Q: What does PET-MAD-S 1.6 (machine-learned potential) give for WNi5Al4 in P4/mmm, #123 (under biaxial strain of +1.5% in the (001) plane)?
A: The total energy per atom referenced to zero strain is 2.800 meV per atom and the mean in-plane stress (negative in compression) is 2.537 GPa.

Task: estimate the MACE-MPA-0 (machine-learned potential) result for FeCoMn in Pnma (+1% uniaxial strain along [010]).
Answer: total energy per atom referenced to zero strain 0.988 meV per atom and applied uniaxial stress (σ > 0 for tension) 2.880 GPa

Q: What does PBEsol give for ordered In0.5Ga2.5BP4 in R3m, #160 (-0.8% uniaxial deformation along [0001])?
A: The total energy per atom referenced to zero strain is 0.791 meV per atom and the applied uniaxial stress (σ > 0 for tension) is -1.560 GPa.

Task: estimate the rev-vdW-DF2 result for MgIn2S4 in P63mc, #186 (-1% uniaxial deformation along [1-100]).
Answer: total energy per atom referenced to zero strain 0.418 meV per atom and applied uniaxial stress (σ > 0 for tension) -0.527 GPa

Q: What does r2SCAN give for NaBaHgBi in F-43m, #216 (under biaxial strain of +1% in the (111) plane)?
A: The total energy per atom referenced to zero strain is 0.596 meV per atom and the mean in-plane stress (negative in compression) is 0.362 GPa.

Task: estimate the CHGNet 0.3.0 (machine-learned potential) result for V2WN3 in P3, #143 (ε_biax = +2% in the (0001) plane, all other strains zero).
Answer: total energy per atom referenced to zero strain 10.97 meV per atom and mean in-plane stress (negative in compression) 7.881 GPa

Task: estimate the SevenNet-l3i5 (machine-learned potential) result for V5Al2C3 in R-3m, #166 (applied [1-100]–[11-20] shear of +4.5%).
Answer: total energy per atom referenced to zero strain 4.921 meV per atom and shear stress σs 3.071 GPa

Q: What does PBEsol give for monoclinic Ba2BiTaO6 (under biaxial strain of -3% in the (010) plane) (remark: doubtful: two programs disagree under PBEsol)?
A: The total energy per atom referenced to zero strain is 23.83 meV per atom.

Q: What does rev-vdW-DF2 give for HfSnS2Te2 in P-3m1, #164 (under biaxial strain of -1% in the (0001) plane) (remark: doubtful)?
A: The total energy per atom referenced to zero strain is 1.998 meV per atom.

Q: What does PET-OMat-S (machine-learned potential) give for ReO3-type WO3 (applied [110]–[001] shear of +3%)?
A: The total energy per atom referenced to zero strain is 3.139 meV per atom and the shear stress σs is 2.054 GPa.

Q: What does PET-OMat-S (machine-learned potential) give for ScAg2O4 in I41/a, #88 (under biaxial strain of -1% in the (001) plane)?
A: The total energy per atom referenced to zero strain is 1.819 meV per atom and the mean in-plane stress (negative in compression) is -2.483 GPa.

Q: What does PBEsol give for ordered Hf0.5Ti0.5Si2 in F222, #22 (under biaxial strain of -1.2% in the (001) plane) (remark: doubtful)?
A: The total energy per atom referenced to zero strain is 4.812 meV per atom.